Calculated properties

Crystal & Space group & System & Theory & Remark & Result \\
\hline
Pd19Tl5 & Pmm2 & (001) surface & RPBE & on the Pd5Tl side of (001), next to Pd & RPBE activation energy for H₂O dissociation from the gas phase 0.80 eV; dissociation barrier of adsorbed H₂O (RPBE) 0.92 eV; RPBE transition-state energy for H₂O dissociation 0.80 eV; E_ads(dissociated H₂O, adjacent fragments, RPBE) 0.25 eV \\
SnIrTiLi & F4̄3m & - & r2SCAN+rVV10 & - & shear elastic modulus 76.5 GPa; Young's modulus (Y) 198 GPa \\
CdZn3SeS3 & Cm & - & r2SCAN meta-GGA & - & shear elastic modulus 28 GPa; Young's modulus (Y) 75 GPa \\
Sr4Cd2As2Se3 & P63/mmc & - & G0W0 from r2SCAN (with r2SCAN's spin-orbit coupling added) & - & calculated minimum direct band gap (G0W0+SOC) 1.83 eV; calculated G0W0+SOC direct–fundamental gap difference 0.00 eV \\
SbBF₈ & Cmcm & - & HSE06 hybrid DFT & - & calculated electronic band gap 7.03 eV \\
Mg₈Nb₇O₂₈P & P1 & - & r2SCANh & - & ΔE_f -2.94 eV per atom \\
Na23AgSi12O36 & P1 & - & HSE06 hybrid DFT & - & calculated electronic band gap 4.78 eV \\
Sr3Te2Br2 & R-3m & - & r2SCAN+rVV10 & - & ΔE_f -2.17 eV per atom \\
Al2TiO5 & Cc & (100) surface & r2SCAN meta-GGA & may be polar & γ_surf 1.83 J m⁻² \\
ZnBe₃Po₄ & P4̄3m & - & r2SCAN meta-GGA & - & ΔE_f -0.16 eV per atom \\
AlZn₂Cu & Pmm2 & - & r2SCAN meta-GGA & - & shear elastic modulus 57 GPa; Young's modulus (Y) 147 GPa \\
Pt₃Fe₂₆ & R3̄m & - & r2SCAN meta-GGA & - & highest magnetic moment on any atom 3.00 μB; μ_0M_s 2.39 T; abs((N_↑ − N_↓)/(N_↑ + N_↓)) at E_F 41 %; magnetic energy difference ΔE = E_other − E_FM (lowest-energy other order) 50 meV per magnetic atom \\
Fe₄B₆O₁₃ & I4̄2m & - & r2SCAN+U & - & calculated lowest direct bandgap 2.73 eV \\
K₅Mo₃O₁₂H & P1̄ & - & r2SCAN meta-GGA & - & self-trapping energy of the electron polaron 1.12 eV; self-trapped electron level depth 2.30 eV; energy level below the CBM of an electron self-trapped on Mo 2.30 eV \\
Sn₄Ga₈Be₄As₁₆H & P2 & - & r2SCAN meta-GGA & - & net magnetization 0.00 μB/atom \\
InPt₄Nd & C222₁ & non-spin-polarized & r2SCAN meta-GGA & - & mass per unit volume 15.40 g/cm³; DOS(E_F) 0.501 per eV per atom \\
YAgBr2Cl2 & Cmmm & (310) surface & r2SCAN meta-GGA & - & γ_surf 0.08 J m⁻² \\
Mg₃₂TeSe₂₅S₆ & P6̄m2 & (112̄1) face & r2SCAN meta-GGA & - & γ_surf 0.60 J m⁻² \\
In₂₃MnAs₈Se₂₃Br & Cm & (101̄) face & r2SCAN+rVV10 & - & γ_surf 0.56 J m⁻² \\
K17CuC18O18N18 & C2 & - & HSE06 hybrid DFT & - & calculated lowest direct bandgap 5.19 eV \\
Sn₂PbO₆ & P4₂/mnm & - & r2SCAN meta-GGA & - & ΔE_f -1.56 eV per atom \\
Hf₂GaAsSeS & P4̄m2 & - & r2SCAN meta-GGA & with spin-orbit coupling & energy relative to competing phases 52 meV/atom \\
Al₁₉Cu₆Se₃₂ & P4̄ & (110) face & r2SCAN meta-GGA & - & γ_surf 0.56 J m⁻² \\
Zn₂₃CuO₂₄ & Cmmm & (100) face & r2SCAN meta-GGA & - & γ_surf 0.79 J m⁻² \\
NaNiVO4 & P4122 & - & r2SCAN meta-GGA & - & volume per atom 10.7 Å3/atom \\
Cu₃₁YO₄₈ & R3 & - & r2SCAN+U & - & volume per atom 9.6 Å3/atom \\
FeHfSi & Pnma & - & r2SCAN meta-GGA & - & ΔE_f -0.69 eV per atom \\
Be₄Cu₃Pt & Im3̄m & (211) face & r2SCAN meta-GGA & - & γ_surf 1.98 J m⁻² \\
LiSiB6 & Imma & (010) surface, another cut & r2SCAN meta-GGA & may be polar & γ_surf 1.98 J m⁻² \\
InKF₃ & P2₁/c & - & r2SCAN+rVV10 & - & shear elastic modulus 11 GPa; Young's modulus (Y) 31 GPa \\
BaCuO2 & P4/mmm & - & r2SCAN+U & - & highest magnetic moment on any atom 0.52 μB; μ_0M_s 0.00 T; magnetic energy difference ΔE = E_other − E_FM (lowest-energy other order) -105 meV per magnetic atom \\
MgCa₅Li₈Si₄N₁₂ & C2/m & - & r2SCAN meta-GGA & - & volume per atom 10.9 Å3/atom \\